DFT-r2SCAN gives Al4NiYGe2 (R-3m, #166) a cell volume per atom of 18.4 Å3/atom. r2SCAN+rVV10 gives TaInS3I (P21, #4) a cell volume per atom of 27.4 Å3/atom.